First-principles data

When the (100) facet of Ge1 Hf3 in P4₂/n, No. 86 is calculated with r2SCAN meta-GGA, the E_surf is 2.00 J/m2. We ran r2SCAN+rVV10 on the (210) facet of Ba1 Bi1 K1 in Pnma, No. 62 and found that its E_surf is 0.43 J/m2. We ran r2SCAN meta-GGA on the (001) facet of Ba1 Ca6 O12 Pd3 in C2, No. 5 and found that its E_surf is 1.19 J/m2. When the (10-11) facet of Ga2 La1 in P6/mmm, No. 191 is calculated with r2SCAN meta-GGA, the E_surf is 0.99 J/m2.